DFT results

compound; symmetry; functional; formation energy [eV per atom]
Ti5C2N3; C2/m, #12; PET-MAD-S 1.6 (machine-learned potential); -1.66